slab of Ge(111) whose top-layer atoms are each capped with one H, etch step (*Ge)Ge(OH)3 + H2O(g) → *GeH + Ge(OH)4(g) (H2O breaking the last Ge-Ge back bond; once the site has reacted with 2 H2O), 1.25 nm² cell | r²SCAN+rVV10 (remark: this method missed its lab check on barriers) | activation energy Ea with respect to the adsorbed reactant state: 1.61 eV | transition state energy ETS referenced to the free reactants: 1.11 eV
bare zinc-blende ZnS(110), etch step CCl4(g) → CCl3 (near the surface, with no covalent bond to it) + Cl (on 1 Zn), where the CCl3 is held as a cation (CCl4 breaking its C-Cl bond), 1.22 nm² cell | rev-vdW-DF2//r²SCAN+rVV10 (remark: not checked against measurements; the saddle may be that of another motion) | energy barrier from the adsorbed state: 0.92 eV | apparent activation barrier relative to the separated reactants: 0.50 eV | energy barrier for the back reaction: 0.05 eV | overall barrier (largest rise from any state to a later one): 0.92 eV
H-covered Si(111), reaction GeCl4(g) + H* → GeCl3* + HCl(g) (exchange with a surface group; the two bonds swap partners) at a surface Si atom, 1.15 nm² cell | HSE06-D3(BJ)//r²SCAN+rVV10 with a ωB97M-V cluster correction (remark: not checked against measurements) | energy barrier measured from the adsorbed state: 2.52 eV | relative energy of the transition state (zero = separated reactants): 2.12 eV | backward barrier from the adsorbed products: 2.65 eV | effective energy barrier including the desorption step (largest climb from any state to any later state): 2.52 eV
otherwise clean Ge(111)-2×2 with adatoms, reaction Cl* + H* → HCl(g) (recombinative desorption) at an adatom and the nearest rest atom (Ge-Cl and Sn-H), 1.66 nm² cell | r²SCAN+rVV10 (remark: this method missed its lab check on barriers) | activation energy: 1.07 eV | backward barrier from the adsorbed products: 0.26 eV